{"formula": "ZrO₂", "sg": "C2/c, no. 15", "case": "no spin", "xc": "DFT (r2SCAN)", "mass per unit volume [g/cm^3]": 4.45, "E_coh [eV/atom]": 7.37, "expt.": "ZrO2 (monoclinic, P21/c): cohesive energy 7.63 eV per atom (atomization enthalpy at 298 K, thermochemical cycle); ZrO2 (phase not stated): density 5.7 g/cm³ (298 K)"}
{"formula": "Co₄SmB₄", "sg": "P4₂/n, no. 86", "xc": "DFT (r2SCAN)", "mass per unit volume [g/cm^3]": 7.77, "ΔE vs. competing phases [meV atom⁻¹]": -16, "Fermi-level density of states [per eV per atom]": 0.40}
{"formula": "In₂BeSi₅S₁₂", "sg": "P1, no. 1", "xc": "DFT (r2SCAN)", "mass per unit volume [g/cm^3]": 2.87, "ΔE vs. competing phases [meV atom⁻¹]": 46, "E_coh [eV/atom]": 4.10}
{"formula": "Ir₂Mg₂SrBa₃O₁₂", "sg": "Pn3̄m, no. 224", "xc": "DFT (r2SCAN)", "mass per unit volume [g/cm^3]": 7.21, "ΔE vs. competing phases [meV atom⁻¹]": 3, "E_coh [eV/atom]": 5.29}
{"formula": "Ti₃InN₃", "sg": "P4/nmm, no. 129", "xc": "r2SCAN+rVV10", "mass per unit volume [g/cm^3]": 5.91, "ΔE vs. competing phases [meV atom⁻¹]": 97, "E_coh [eV/atom]": 6.18, "Fermi-level density of states [per eV per atom]": 0.38}
{"formula": "Zn₂Sr₂SiN₄", "sg": "Ccce, no. 68", "xc": "DFT (r2SCAN)", "mass per unit volume [g/cm^3]": 5.43, "ΔE vs. competing phases [meV atom⁻¹]": 82, "E_coh [eV/atom]": 4.15}
{"formula": "SbF3", "sg": "R3m", "xc": "r2SCAN+rVV10", "mass per unit volume [g/cm^3]": 4.69, "E_coh [eV/atom]": 3.87, "expt.": "SbF3 (Ama2): density 4.38 g/cm³ (288 to 298 K), cohesive energy 352 kcal/mol (298 K)"}
{"formula": "IrYLaO₅", "sg": "Pmmn, no. 59", "xc": "DFT (r2SCAN)", "mass per unit volume [g/cm^3]": 7.11, "ΔE vs. competing phases [meV atom⁻¹]": 122, "E_coh [eV/atom]": 6.30, "Fermi-level density of states [per eV per atom]": 0.23}
{"formula": "Al₅Sr₃P", "sg": "Pmmn, no. 59", "xc": "DFT (r2SCAN)", "mass per unit volume [g/cm^3]": 3.06, "ΔE vs. competing phases [meV atom⁻¹]": 38, "E_coh [eV/atom]": 3.48, "Fermi-level density of states [per eV per atom]": 0.25}
{"formula": "AlMnSi", "sg": "P4/nmm, no. 129", "case": "no spin", "xc": "DFT (r2SCAN)", "mass per unit volume [g/cm^3]": 5.11, "E_coh [eV/atom]": 4.15}
{"formula": "MnAg₄O₃S", "sg": "P1̄, no. 2", "xc": "r2SCAN+rVV10", "mass per unit volume [g/cm^3]": 7.26, "ΔE vs. competing phases [meV atom⁻¹]": 84, "E_coh [eV/atom]": 3.96, "Fermi-level density of states [per eV per atom]": 0.12}
{"formula": "CoP₂", "sg": "P2₁/c, no. 14", "xc": "DFT (r2SCAN)", "mass per unit volume [g/cm^3]": 5.17, "E_coh [eV/atom]": 4.29, "Fermi-level density of states [per eV per atom]": 0.286, "expt.": "CoP2 (monoclinic, P21/c): density 5.08 g/cm³ (300 K)"}
{"formula": "V₂Ti₄Sr₅KN₁₂", "sg": "P4mm, no. 99", "xc": "DFT-PBEsol", "mass per unit volume [g/cm^3]": 4.63, "ΔE vs. competing phases [meV atom⁻¹]": 42, "Fermi-level density of states [per eV per atom]": 0.11}
{"formula": "Hf2FeP", "sg": "P21/m", "xc": "DFT (r2SCAN)", "mass per unit volume [g/cm^3]": 11.39, "ΔE vs. competing phases [meV atom⁻¹]": 160, "Fermi-level density of states [per eV per atom]": 0.73}
{"formula": "Mg3SbP", "sg": "C2/m", "xc": "r2SCAN+rVV10", "mass per unit volume [g/cm^3]": 3.01, "ΔE vs. competing phases [meV atom⁻¹]": 14, "E_coh [eV/atom]": 3.00}
{"formula": "CuGe₂Sb₂", "sg": "R3̄m, no. 166", "xc": "r2SCAN+rVV10", "mass per unit volume [g/cm^3]": 6.24, "ΔE vs. competing phases [meV atom⁻¹]": 47, "E_coh [eV/atom]": 3.52, "Fermi-level density of states [per eV per atom]": 0.17}
{"formula": "VAl₂BeO₆", "sg": "P2₁/c, no. 14", "xc": "r2SCAN+U", "mass per unit volume [g/cm^3]": 4.03, "ΔE vs. competing phases [meV atom⁻¹]": 11}
{"formula": "Nb2Te5", "sg": "Pnma", "xc": "r2SCAN+rVV10", "mass per unit volume [g/cm^3]": 7.02, "ΔE vs. competing phases [meV atom⁻¹]": 10, "E_coh [eV/atom]": 4.20, "Fermi-level density of states [per eV per atom]": 0.21}
{"formula": "Mg₂SiO₄", "sg": "P3̄m1, no. 164", "xc": "DFT (r2SCAN)", "mass per unit volume [g/cm^3]": 3.20, "ΔE vs. competing phases [meV atom⁻¹]": 66, "E_coh [eV/atom]": 5.79, "expt.": "Mg2SiO4 (olivine, Pnma): density 3.224 g/cm³"}
{"formula": "MnCuGeO₄", "sg": "Pnma, no. 62", "xc": "r2SCAN+U", "mass per unit volume [g/cm^3]": 5.21, "ΔE vs. competing phases [meV atom⁻¹]": 74}
{"formula": "Cr2GeO5", "sg": "P-1", "xc": "r2SCAN+U", "mass per unit volume [g/cm^3]": 5.40, "ΔE vs. competing phases [meV atom⁻¹]": 30}
{"formula": "Sr5GeAs2", "sg": "C2/c", "case": "no spin", "xc": "DFT (r2SCAN)", "mass per unit volume [g/cm^3]": 4.09, "E_coh [eV/atom]": 3.40}
{"formula": "La8CoPd7As8", "sg": "P-6m2", "case": "no spin", "xc": "DFT (r2SCAN)", "mass per unit volume [g/cm^3]": 7.84, "E_coh [eV/atom]": 4.99, "Fermi-level density of states [per eV per atom]": 0.154}
{"formula": "Mg₄SrO₅", "sg": "P2₁/m, no. 11", "xc": "DFT (r2SCAN)", "mass per unit volume [g/cm^3]": 3.81, "ΔE vs. competing phases [meV atom⁻¹]": 80, "E_coh [eV/atom]": 5.18}